Zr4VC3N2 (space group R-3m) by SG4 => calculated band gap 0.00 eV
SnS2 (space group R-3m), on the lattice of SnSe2 by HSE06+D3(BJ) => calculated band gap 2.10 eV; vs lab value: unstrained SnS2 (hexagonal, P-3m1): band gap = 2.3 eV